| Crystal | Space group | System | Functional | Midgap formation energy [eV] |
|---|---|---|---|---|
| yttrium scandium oxide YSc$_{3}$O$_{6}$ | #11 | N$_\text{O}$, at (0.92, 0.25, 0.59), Wyckoff 2e, for the growth condition that minimizes the defect's E$_{f}$ | r2SCAN with HSE06 band edges | 1.80 |